Simulation summary

1. Ba2Au4GaGe3 (P-4m2), neutral H interstitial, 30-atom cell, from the pure elements: r2SCAN+SOC (remark: doubtful: it includes the strain energy of another functional's geometry) E_form 0.2 eV
2. AgNCO (No. 63), Fe on the Ag site (Fe_Ag), 1/8 substitution: r2SCAN+rVV10 ΔE_sub 0.4 eV
3. Cs3KV4N8 (P-4m2): OFR2 conduction-band effective mass 0.23 mₑ
4. HfTi2Fe3Ir3Ga3 (No. 44): DFT (LDA) D(E) averaged from about 0.4 eV below to about 0.4 eV above EF 0.369 states/eV per atom
5. Pd4Ag3Cu (No. 12), Ni on the Pd site (Ni_Pd), 1/16 substitution: hybrid DFT (HSE06) (remark: doubtful: it includes the strain energy of another functional's geometry) ΔE_sub 1.0 eV
6. NbRu3, (0001) slab, thickness ≈ 9 Å, Pt substituted for the outermost Ru: mTASK WF 4.7 eV
7. Ti3V2C5 (No. 12): DFT (r2SCAN) shortest nearest-neighbor distance 2.095 Å
8. Hf3V3Ag4 (Amm2): hybrid DFT (HSE06) mean atomic volume 18 A^3/atom
9. Sc2RuGeSi (No. 12), (010)-oriented surface, slab thickness = 8.1 Å: HISS D(E) averaged from about 0.2 eV below to about 0.2 eV above EF 0.598 states/eV per atom
10. ZnTe, (110)-oriented surface, slab thickness = 12.8 Å: optB86b-vdW electron affinity χ 3.7 eV [lab value: ZnTe (F-43m): electron affinity = 3.5 eV (300 K)]
11. PdRuF6 (No. 148), (10-10)-oriented surface, slab thickness = 5.8 Å: DFT (r2SCAN) surface energy σ 0.6 J/m²
12. TiCoAl4, (010) film, about 10 Å thick (on the ordered crystal's own axes): MVS D(E) averaged from about 0.2 eV below to about 0.2 eV above EF 0.606 states/eV per atom
13. La2AuCu4Si3 (No. 21), In on the Si site (In_Si) (4-fold site), 1/9 substitution: hybrid DFT (HSE06) (remark: doubtful: it includes the strain energy of another functional's geometry) ΔE_sub -0.1 eV
14. Zr2TiZn3 (No. 123), (101)-oriented surface, slab thickness = 12.2 Å: HISS WF 4.0 eV
15. Sn4PtS10 (No. 164), neutral missing S atom (v_S) (site 4 of 5), simulation box of 45 atoms: r2SCAN+D3(BJ) mean outward displacement of first-shell atoms from the defect site 0.036 Å, maximum atomic displacement in the host lattice 0.699 Å
16. BaLa2O2 (No. 139), (101)-oriented surface, slab thickness = 4.1 Å: DFT-PBEsol surface energy σ 0.5 J/m²
17. Tl2Au4S3 (No. 59): HISS calculated width of the largest electronic gap close to EF 1.917 eV, calculated energy gap between occupied and unoccupied states 1.917 eV [lab value: Tl2Au4S3 (phase not stated): band gap = 1.63 eV (direct)]
18. Ga3Al4P6Sb (No. 160), neutral antisite Sb on the P sublattice (Sb_P) (site 4 of 6), vs. pure elements, 42 atoms/cell: DFT-PBEsol E_form 0.9 eV
19. CaSb2F12 (P-1): rVV10 (remark: without LO-TO splitting) top zone-centre optical mode 647 cm-1
20. Ag2Al (No. 15), (001)-oriented surface, slab thickness = 6.9 Å: DFT-PBEsol surface energy σ 1.0 J/m²
21. BaCa3Pd (No. 107), Ni on the Pd site (Ni_Pd), 1/5 substitution: DFT (r2SCAN) calculated energy gap between occupied and unoccupied states 0.000 eV
22. pyrochlore Ca2Ta2O7, Ni on the Ca site (Ni_Ca), 1/8 substitution: PBEsol+U net spin magnetisation per cell 2 μB, maximum site-projected spin moment 1.793 μB
23. CaMg2Ti2O7 (No. 44): hybrid DFT (HSE06) calculated width of the largest electronic gap close to EF 3.967 eV, calculated energy gap between occupied and unoccupied states 3.967 eV
24. MgMnP (P4/nmm), (100) surface, 7.4 Å film: hybrid DFT (HSE06) (remark: doubtful: it includes the strain energy of another functional's geometry) surface energy σ 0.9 J/m²
25. PrFeSi (No. 129): DFT-PBEsol cell parameter a 3.988 Å, c-axis lattice parameter 6.591 Å, theoretical density 7.125 g/cm3, mean nearest-neighbour (NN) spacing 2.503 Å, shortest nearest-neighbor distance 2.304 Å [lab value: a = 4.072, c = 6.927 Å (PbFCl type)]
26. Cu3Au-type Pt3In, (111)-oriented surface, slab thickness = 4.6 Å: hybrid DFT (HSE06) (remark: doubtful: it includes the strain energy of another functional's geometry) surface energy σ 1.5 J/m²
27. V8Sn (No. 139), (101)-oriented surface, slab thickness = 8.6 Å: PET-OMat-S (machine-learned potential) surface energy σ 2.2 J/m²
28. PdGeSe (Pca21): DFT-PBEsol mean atomic volume 18 A^3/atom
29. tetradymite-type Sb2SeTe2 (No. 166), Pb on the Sb site (Pb_Sb), 1/14 substitution: PET-OMat-S+D3(BJ) (machine-learned potential) ΔE_sub -0.4 eV
30. ScCr2Te4 (No. 12), (010)-oriented surface, slab thickness = 9.9 Å: DFT (r2SCAN) magnetization M 1.0 μB/atom
31. SnGeN2 (No. 46), Bi on the Sn site (Bi_Sn), 1/8 substitution: DFT-PBEsol (remark: doubtful: the moment doesn't fit the electron count, so bands are partly filled on this k-mesh) net spin magnetisation per cell 0.507 μB, maximum site-projected spin moment 0.029 μB
32. Li3Lu3Se5S (No. 8): r2SCAN+rVV10 hole effective mass (harmonic mean over directions) 0.701 mₑ, mixing energy relative to LiLuS2 and LiLuSe2 in the R-3m structure 3.478 meV atom⁻¹